DFT results

crystal & space group & system & theory & remark & result \\
\hline
amorphous In-Zn oxide (In:Zn = 1:2) & - & In atom (neighbours O at 2.08, 2.14, 2.15, 2.15 and 2.27 Å; nearest metal Zn at 3.05 Å; 4.98 Å from the defect) at an O vacancy (charge +1; the missing O was bonded to 1 In and 2 Zn; nearest metals Zn at 1.9 Å, In at 2.0 Å, Zn at 2.9 Å, Zn at 3.3 Å and Zn at 3.4 Å) & LAK on r2SCAN geometries & not checked against measurements; a learned potential made the glass; it may ionize in a larger cell; the isotropic part lacks core polarization; this form is never the stable one in HSE06 & isotropic hyperfine parameter a for In-115 44.3 MHz; principal hyperfine parameter Aii of ¹¹⁵In (smallest in magnitude) 43.1 MHz; principal value of A(¹¹⁵In) with the second-largest magnitude 43.2 MHz; largest-magnitude principal value of the ¹¹⁵In hyperfine tensor 46.5 MHz \\
hydroxylated (101) surface of α-cristobalite SiO2, 4.9 OH nm⁻², all single silanols & - & reaction O-Ta(NMe2)4* + H2O → O-Ta(NMe2)3(OH)* + HNMe2 (co-reactant's ligand exchange; following O-H* + Ta(NMe2)5 → O-Ta(NMe2)4* + HNMe2; the grafted Ta is bonded to one O of the surface), surface supercell of 1.63 nm² & RPBE//r2SCAN+rVV10 & r2SCAN+rVV10 missed its lab check on barriers & activation energy with respect to the adsorbed reactant 0.62 eV; ETS relative to separated reactants 0.28 eV; reverse activation energy from the adsorbed products 1.17 eV; effective energy barrier including the desorption step (largest climb from any state to any later state) 0.62 eV \\
amorphous oxide with a metal composition of In:Ga:Zn = 3:1:1 & - & O atom (neighbours Zn at 1.93 Å (which has 4 O), Zn at 1.94 Å (4 O), Zn at 1.96 Å (4 O), In at 2.09 Å (5 O); 2.98 Å from the defect) at an O vacancy (charge +2; the missing O was bonded to 2 In and 2 Zn; nearest metals Zn at 2.2 Å, Zn at 2.7 Å, In at 2.9 Å, Ga at 3.1 Å and Ga at 3.1 Å), broadening of 1 eV, energy axis shifted so the ZnO peak matches experiment & r2SCAN with half a core hole & such values missed their lab check; a learned potential made the glass & O K-edge absorption threshold (taken at a cross-section of 0.25 Mb) 531.97 eV; normalized first moment of the O K-edge XAS spectrum over 528–548 eV 539.02 eV; O K-edge XANES peak energy (peak 1 of 2) 535.7 eV; energy of the 2nd of 2 peaks in the O K-edge XANES 542.0 eV \\
gas-phase dissociative electron attachment e⁻ + GeCl2(OMe2) → GeCl(OMe2) + Cl⁻ & - & - & r2SCAN-D4//ωB97X-D3(BJ) & not checked against measurements & 0 K thermochemical limit for the reaction 0.58 eV \\
amorphous oxide with a metal composition of In:Ga:Zn = 1:1:2 & - & O atom (bonded to 2 In, 1 Ga and 1 Zn; 2.25 Å from the defect) at interstitial H (charge +1; as a hydroxyl; nearest metals Ga at 2.3 Å, Zn at 2.4 Å, Zn at 2.5 Å, Zn at 2.6 Å and In at 3.1 Å) & r2SCAN meta-GGA & such values missed their lab check; a learned potential made the glass & ¹⁷O quadrupolar coupling constant C_Q 2.90 MHz; EFG asymmetry parameter η 0.76 \\
Ru (0001), bare & - & reaction HexSH → C6H13S* + H* (by S-H scission; HexSH = hexanethiol), 1.01 nm² slab cell, gas phase at 10 Pa & transition-state theory on optB88-vdW//r2SCAN+rVV10 & r2SCAN+rVV10 missed its lab check on sticking probabilities; a lower path may exist; with estimated vibrations & log10 of the rate constant from the adsorbed state in s⁻¹ at 250 °C 10.6 \\
third transition state in the aqueous cleavage of the Si-O bond of Si(OSiH3)(OH)2-OSiH3 (a cluster model of SiO2) by water (helped by F⁻) & - & 3 further explicit waters, etchant at 1 mol/L, associative path; at this point: H transfer & B3LYP-D4/C-PCM & - & Si-O bond distance (bond to the leaving group) 1.868 Å; magnitude of the imaginary vibrational frequency 53 1/cm \\
Gd-substituted wurtzite Al0.75Sc0.25N (2.08% cation-site substitution) & - & zero pressure, one Al35Sc12GdN48 SQS & r2SCAN+rVV10 & - & ECN of N 3.8; mean bond distance of N to its bonded neighbours 1.935 Å \\
PI⁺ → I⁺ + P (gas phase) & - & - & ωB97M-V//ωB97X-D3(BJ) & not checked against measurements & dissociation energy at 0 K 3.88 eV \\
perovskite cell of 4 SrTiO3 units with 3 of its strontium atoms replaced by barium & - & lowest arrangement found, (110) film at 0% biaxial strain, space group Pm & DFT (PBEsol) & not checked against measurements; for one orientation of the dopants & frequency of the lowest optical mode at Γ in the 20-atom cell without LO-TO splitting 92 1/cm; highest optic-mode wavenumber at the Brillouin-zone centre (cell of 20 atoms, LO–TO splitting omitted) 781 1/cm \\
aqueous cleavage of the Si-N bond of Si(OH)3-NH2 (a cluster model of silicon nitride) by water (helped by NH4⁺) & - & 3 additional explicit waters, etchant concentration 1 mol/L, associative mechanism, alternative to the lowest-energy path located & ωB97M-V/SMD//B3LYP-D4 & this method missed its lab check; a structure keeps a stray imaginary mode; ωB97M-V's Si-N barriers are far below those from measured etch rates & ΔG‡(25 °C, largest rise from reactants or any earlier minimum) 47.0 kJ mol⁻¹ \\
gaseous BClBr2⁺ & - & doublet, cation of: dibromochloroborane & ωB97X-D3(BJ) & - & Hirshfeld atomic charge of B 0.19 e; Hirshfeld atomic charge of Cl 0.13 e; charge on each bromine atom by Hirshfeld partitioning 0.34 e; Hirshfeld spin population on the B atom 0.02; Hirshfeld spin population on the Cl atom 0.00; Hirshfeld spin population per Br atom 0.49 \\
oxygen interstitial (O_i) in a-In-Ga-Zn-O with In:Ga:Zn = 2:1:1 & - & at a site where it rests at charge 0 as a peroxide ion, with O bonded to In at 2.19 Å, In at 2.19 Å, and O bonded to Zn at 1.94 Å, Zn at 2.04 Å & HISS & a learned potential made the glass; not checked against measurements, and a related check on crystals missed; a single hole may be bound too weakly; one site in one model & trap depth Ec − Et (0/-1) 0.49 eV; trap depth Ec − Et (-1/-2) 2.12 eV; trap level Et − Ev (0/-1) 2.77 eV; trap level Et − Ev (-1/-2) 1.15 eV \\
monolayer α-In2Se3 (tetrahedral side up) sliding over monolayer α-In2Se3 (tetrahedral side down) from the AbBcA BaCcB to the AbBcA CbAaC configuration & - & biaxial strain ε = +4%, site order: bottom to top, uppercase = anion & r2SCAN+rVV10 & not checked against measurements & shear domain wall energy γDW from the Frenkel-Kontorova model 0.704 eV/nm; tensile-type domain boundary energy (Frenkel-Kontorova) 1.286 eV/nm; domain wall width w_tensile (FK model) 5.15 nm \\
amorphous HfO2 between TaN(001) electrodes with 4.8 more O per nm² & - & O vacancy (2.0 Å into the amorphous HfO2 from the electrode's outer plane; nearest its centre are N at 1.2 Å, O at 1.8 Å and Ta at 2.0 Å) in a stack & PBEsol on r2SCAN geometries & atoms' shifts narrowly missed their lab check; one small model of the interface; the stack has a lower, rebuilt form; includes a wider rearrangement of the stack; atoms move off their sites; a lower structure may be missing & initial-state N 1s XPS shift produced by the defect at a single atomic site 1.2 Å from its center -1.35 eV; initial-state O 1s XPS shift produced by the defect at a single atomic site 1.8 Å from its center 0.28 eV; initial-state Ta 4f XPS shift produced by the defect at a single atomic site 2.0 Å from its center -0.03 eV; initial-state Hf 4f XPS shift produced by the defect at a single atomic site 2.2 Å from its center -0.32 eV; initial-state O 1s XPS shift produced by the defect at a single atomic site 2.3 Å from its center -0.10 eV; initial-state Hf 4f XPS shift produced by the defect at a single atomic site 2.4 Å from its center 0.29 eV \\
B-substituted wurtzite Al0.67Sc0.33N (8.33% cation-site substitution) & - & σ = 0, Al28Sc16B4N48 SQS (one configuration), homogeneous P reversal, wurtzite → h-BN-like → inverted wurtzite & r2SCAN meta-GGA & - & spontaneous polarization Ps (half the switched charge along c) 100.2 μC/cm2 \\
gas-phase dissociation HfCp2Br2⁻ → HfCpBr2⁻ + Cp & - & - & ωB97M-V//ωB97X-D3(BJ) & not checked against measurements; a ground state's spin is unsure & dissociation energy at 0 K 4.03 eV \\
amorphous Ga2O3 & - & O atom (neighbours Ga at 1.83 Å (which has 4 O), Ga at 1.93 Å (5 O), Ga at 1.96 Å (4 O); 1.99 Å from the defect) at an O vacancy (charge +1; the missing O was bonded to 3 Ga; nearest metals Ga at 1.6 Å, Ga at 1.9 Å, Ga at 2.3 Å, Ga at 3.0 Å and Ga at 3.7 Å) & LAK on r2SCAN geometries & a learned potential made the glass; this form is never the stable one in HSE06 & spin-up minus spin-down s-electron count in the atomic PAW sphere 0.008 electrons; np↑ − np↓ within the atomic PAW sphere 0.054 electrons \\
CH3CH(CH3)CH3/ε-TaN(10-11) (N-terminated surface) & - & - & optB88-vdW//rev-vdW-DF2 & the same calculation in rev-vdW-DF2 missed its lab check on binding energies & harmonic Gibbs free energy of adsorption at 10 Pa and 200 °C 0.40 eV; harmonic Gibbs free energy of adsorption at 10 Pa and 300 °C 0.64 eV; harmonic Gibbs free energy of adsorption at 10 Pa and 400 °C 0.87 eV \\
an isolated pair of neutral Xe and La atoms & - & lowest electronic state found, positive if the La end is positive & scalar-relativistic r2SCAN & - & electric dipole moment μ(r = 1.4 Å) 0.82 D; electric dipole moment μ(r = 1.5 Å) -0.27 D; electric dipole moment μ(r = 1.6 Å) -0.03 D; electric dipole moment μ(r = 1.8 Å) 0.77 D; electric dipole moment μ(r = 2 Å) 0.83 D; electric dipole moment μ(r = 2.2 Å) 0.33 D \\
a free-standing (001) film of 6 cation layers cut from polar orthorhombic (Pca21) Hf0.5Zr0.5O2 & - & polar axis c, Hf and Zr in alternate planes, at +3% biaxial strain, with 1 × (OH⁻ added on the positive face and H⁺ added on the negative face) per 28 Å² cell & one-shot HSE06 on r2SCAN+rVV10 orbitals and geometries & this method missed its lab check; sensitive to the arrangement of H; the k-mesh can miss a band edge & depth of the bulk valence band maximum below the vacuum level of the positive polar face 7.66 eV; ionization energy from the bulk VBM at the negative polar surface 6.96 eV \\
a-InGaZnO4 (low density, 4.75 g/cc) & - & Zn atom (bonded to 4 O at 1.95 to 2.00 Å), quenched sample no. 5, free of defects & r2SCAN with semicore states & such values missed their lab check; a learned potential made the glass & C_Q(⁶⁷Zn) 19.8 MHz \\
cyclo[CCCHCHCH] surface species on molybdenum (111) & - & - & r2SCAN+rVV10//rev-vdW-DF2 & the same calculation in rev-vdW-DF2 missed its lab check & formation energy ΔEf with respect to gaseous CH4 and H2 4.54 eV \\
gas-phase abstraction Ru(C2H5)Cp(CO)2 + H → Ru(CH3CH)Cp(CO)2 + H2 & - & - & r2SCAN-D4//ωB97X-D3(BJ) & the same calculation in ωB97M-V missed its lab check on activation energies & enthalpic barrier at 298 K from infinitely separated reactants along the doublet reaction path -14.6 kJ mol⁻¹ \\
diamond cubic Si & Fd-3m & Au at a substitutional site complexed with Sb at a substitutional site, overall spin moment 2 μB when the defect charge is 0, 1 μB when it is -1 & HISS & the spin is unsure; such values missed their lab check & vertical emission energy for recombination of a conduction band electron with the defect in charge state 0 0.30 eV; vertical defect-to-conduction-band transition energy, initial charge -1 0.64 eV; vertical PL energy, valence band hole captured by the defect at q = -1 0.78 eV; vertical hole photoionization energy of the defect in charge state 0 1.12 eV \\
Me-amd adsorbed on Al/Ni-terminated NiAl(110) precovered with 5.3 Al(CH3) per nm² & - & 0.94 nm² cell, Me-amd: N,N'-dimethylacetamidinate & rev-vdW-DF2 & an adsorbed state may be short-lived & minimum adsorbate–surface N–Ni distance 2.01 Å; minimum adsorbate–surface N–Al distance 1.96 Å; maximum C-N bond length within the adsorbate 1.45 Å; r(C–C) within the adsorbate 1.52 Å \\
N_O in amorphous In-Ga-Zn-O (In:Ga:Zn = 4:1:1) & - & O site, original bond lengths Ga–O 2.00 Å, Zn–O 2.07 Å, In–O 2.27 and 2.30 Å & HSE06 (relaxed in HSE06) & a learned potential made the glass; not checked against measurements, and a related check on crystals missed; one site in one model; includes a lasting rearrangement of the glass & U_eff -0.65 eV \\
neutral Mg atom interacting with a neutral Sr atom in vacuum & - & most stable electronic state found, E = 0 for the dissociated atoms & scalar-relativistic MP2 & not checked against measurements & interatomic potential at 3.5 Å 0.083 eV; interatomic potential at 3.75 Å -0.010 eV \\
single fluorine atom on the (111) face of nickel & - & - & r2SCAN+rVV10 & not checked against measurements & adsorption energy referenced to the isolated gas-phase atom (negative if bound) -4.346 eV \\
amorphous indium-gallium oxide (1:1 In:Ga) & - & interstitial H (charge 0; as a hydroxyl; nearest metals Ga at 2.4 Å, Ga at 2.6 Å, In at 2.7 Å, In at 2.8 Å and Ga at 2.8 Å) & LAK on r2SCAN geometries & not checked against measurements; a learned potential made the glass; this form is never the stable one in HSE06 & rms width of the whole ESR spectrum from In, Ga and H hyperfine coupling 497.6 mT; second-moment width √M2 of the full In, Ga and H ESR hyperfine envelope omitting the nucleus with the largest share of M2 33.3 mT; spin participation ratio (as a fraction of a cell of about 180 atoms) 0.029 \\
the gas-phase reaction [Y(SH)3]2 → 2 Y(SH)3 & - & - & PBE0-D3(BJ) & not checked against measurements & dissociation enthalpy at 298 K 273.5 kJ mol⁻¹; reaction entropy at 298 K and 1 bar 207 J/(mol K) \\
adsorbate-free (111) surface of CoSi2 with Si/Co/Si as its top three atomic layers & - & surface Co atom (bonded to 7 Si, and to I of the adsorbate; 0.5 Å below the adsorbate-free surface's top heavy atom; one of 2 alike) beside reacted SiH2I2 (split into SiH2 (on Co and Si) and 2 × I (on Co and Si)), adsorption density 0.91 nm⁻² & r2SCAN ΔSCF on r2SCAN+rVV10 geometries & its lab check passed, but had no case like this; other products may be lower & Co 2p3/2 relative binding energy (substrate line set to zero) -0.18 eV; Co 2p3/2 core-level shift excluding final-state screening, relative to the same line of the substrate -0.06 eV; final-state (screening) contribution to the Co 2p3/2 binding energy shift from the substrate line -0.12 eV \\